When KEuZnTe3 (Cmcm, no. 63) is calculated with r2SCAN+rVV10, the Vzz at the K nucleus is -0.28 ×10²¹ V/m², the ηQ(K) is 0.29, the absolute value of eQV_zz/h at the potassium nucleus is 0.402 MHz, the position of the highest-frequency peak in the potassium NQR spectrum is 0.204 MHz, the Vzz at the Eu nucleus is -1.00 ×10²¹ V/m² and the ηQ(Eu) is 0.46.

When YMg2Cu2 (I4/mmm) is calculated with r²SCAN, the Y 4d PDOS at EF (states/eV/Y atom) is 1.27 and the Cu 3d PDOS at EF (states/eV/Cu atom) is 0.089.

When SrLa3Mg4 (Pmmm, no. 47) is calculated with r²SCAN, the CIELAB lightness is 80, the redness (a*) is -2, the CIE 1976 b* coordinate is 5 and the CIELAB chroma C* is 5.

We ran r²SCAN on Ca3Hg2 (P4/mbm, no. 127) and found that its real permittivity ε′ at 633 nm is -13 and its dielectric loss factor ε″ at 633 nm wavelength is 8.3.

We ran r²SCAN on La6Pd2N (P21/c, no. 14) and found that its ωp is 1.85 eV, its root mean square (RMS) electron velocity on the Fermi surface is 2.08 ×10⁵ m/s, its figure of merit ρ0λ is 32.0 ×10⁻¹⁶ Ω m², its smallest principal plasma frequency is 1.64 eV, its maximum Drude plasma frequency is 2.02 eV and its best-axis ρλ is 28.8 ×10⁻¹⁶ Ω m².

We ran r2SCAN+U shifted to the HSE06 gap on Rb2TlNi2F7 (I4/mmm) and found that its ordinary refractive index at 589 nm is 1.65 and its refractive index for 589 nm light polarised parallel to the c-axis is 1.64.

We ran r²SCAN on FePd2Pt5 (I4/mmm) and found that its N(EF) with SOC is 0.83 per eV per atom.

We ran r²SCAN on Sr2Pt4Ge3As (P-4m2) and found that its real permittivity ε′ at 633 nm is -8.6 and its dielectric loss factor ε″ at 633 nm wavelength is 14.

We ran r²SCAN on TbTmSi2O7 (C2, no. 5) and found that its ΔE(VB1–VB2) is 0.09 eV.

We ran r2SCAN+U on SrAmVO4 (I4mm, no. 107) and found that its calculated Eg (insulating spin channel) is 3.55 eV.

We ran r²SCAN on Hf2Pd2Cu2InGa (P-4m2) and found that its CIELAB lightness is 73, its redness (a*) is 6, its CIE 1976 b* coordinate is 9 and its CIELAB chroma C* is 11.

We ran r²SCAN on Ti6ZnIn (Pm-3) and found that its ωp is 1.97 eV, its root mean square (RMS) electron velocity on the Fermi surface is 2.24 ×10⁵ m/s and its figure of merit ρ0λ is 30.7 ×10⁻¹⁶ Ω m².

We ran r²SCAN on Li3Cu3Ta2S8 (I222, no. 23) and found that its minimum Ta–S interatomic distance is 2.29 Å, its minimum Cu–S interatomic distance is 2.31 Å and its minimum Li–S interatomic distance is 2.48 Å.

We ran r²SCAN on EuNi5 (P6/mmm, no. 191) and found that its number of electrons in occupied 5d states per Eu atom is 2.3, its centroid of the occupied Eu 5d PDOS (EF = 0) is -2.96 eV, its number of electrons in occupied 4f states per Eu atom is 6.7, its centroid of the occupied Eu 4f PDOS (EF = 0) is -0.48 eV, its number of electrons in occupied 3d states per Ni atom is 8.8 and its centroid of the occupied Ni 3d PDOS (EF = 0) is -1.97 eV.

We ran r2SCAN+U on RbU2O6 (Imma, no. 74) and found that its conduction-band effective mass is 30.00 m_0.

We ran r²SCAN on In2AlF9 (P321) and found that its effective hole mass parallel to the ab plane is 4.3 m_0 and its m*h,∥c is 4.9 m_0.

We ran HSE on Cs3TiTe3 (C2/m) and found that its calculated electronic band gap is 1.87 eV.

When zircon-type EuCrO4 is calculated with r²SCAN, the bulk modulus is 91 GPa.

When MgPd5Bi (P4/mmm, no. 123) is calculated with r²SCAN, the N(EF) with SOC is 0.38 per eV per atom.

We ran r²SCAN on TiV4Si3 (I4/mcm, no. 140) and found that its magnetic moment is 0.00 μB/atom.

When Cs2NaRhBr6 (P-3m1, no. 164) is calculated with r2SCAN+rVV10, the electron effective mass in the ab plane is 0.89 m_0 and the me* along c is 28 m_0.

We ran r²SCAN on AgSbOS (Pbcm) and found that its non-SOC r2SCAN band gap is 1.73 eV.

When La4As3 (I-43d, no. 220) is calculated with r2SCAN+rVV10, the position of the reflectivity dip is 550 nm and the dip reflectance is 27 %.

We ran r²SCAN on NbMnSi (P4/nmm, no. 129) and found that its number of electrons in occupied 4d states per Nb atom is 4.4, its centroid of the occupied Nb 4d PDOS (EF = 0) is -2.56 eV, its number of electrons in occupied 3d states per Mn atom is 5.9, its centroid of the occupied Mn 3d PDOS (EF = 0) is -2.12 eV, its number of electrons in occupied 3p states per Si atom is 3.0 and its centroid of the occupied Si 3p PDOS (EF = 0) is -3.76 eV.

When La2NiGaO6 (P21/c) is calculated with r2SCAN+U, the VBM offset between the two spin channels is 0.82 eV and the energy of the other spin channel's band edge above the conduction band minimum is 1.55 eV.

When Na4CdSi2Se6 (C2, no. 5) is calculated with r²SCAN, the ΔE(VB1–VB2) is 0.06 eV.

When Ca2Ni4Ge3P (P-4m2, no. 115) is calculated with r²SCAN, the formation energy per atom is -0.59 eV per atom.

We ran r²SCAN on Zr5AlSb3 (P63/mcm) and found that its bulk modulus is 118 GPa.

When TlAg2MoCl6 (R-3) is calculated with r2SCAN+U+rVV10, the calculated electronic band gap is 3.14 eV.

We ran r²SCAN on IrPd5 (Cmmm) and found that its ωp is 5.24 eV, its root mean square (RMS) electron velocity on the Fermi surface is 3.19 ×10⁵ m/s, its figure of merit ρ0λ is 6.95 ×10⁻¹⁶ Ω m², its smallest principal plasma frequency is 4.74 eV, its maximum Drude plasma frequency is 5.60 eV and its best-axis ρλ is 5.96 ×10⁻¹⁶ Ω m².

We ran r2SCAN+rVV10 shifted to the HSE06 gap on C8H12Li2N2O13 (P21/m, no. 11) and found that its refractive index extrapolated to infinite wavelength is 1.67, its clamped-ion dielectric permittivity ε(∞) is 2.80, its index of refraction n for 589 nm light is 1.71, its long-wavelength Δn is 0.329, its birefringence at 589 nm is 0.356 and its Abbe's number is 27.

When Zr4CSb2As (P-3m1, no. 164) is calculated with r²SCAN, the average Bader volume per Zr atom is 14.6 Å^3, the average Bader volume per C atom is 17.5 Å^3, the average Bader volume per Sb atom is 30.5 Å^3 and the average Bader volume per As atom is 24.7 Å^3.